CuAl2 (I4/mcm), free-standing 0.6 nm diameter [100] nanowire, 12 atoms per repeat, as Al8Cu4 | DFT-r2SCAN (remark: not checked against measurements; partly reconstructed from the ideal cut) | excess energy over the bulk crystal (0 K) 0.914 eV/atom | excess energy per nominal surface area (0 K) 1.54 J/m²
anatase TiO2 with 1 Ti replaced by Zr in a supercell of 8 formula units, fully relaxed, space group P-42m | HSE06 on r²SCAN+rVV10 geometries (remark: not checked against measurements) | calculated band gap 3.68 eV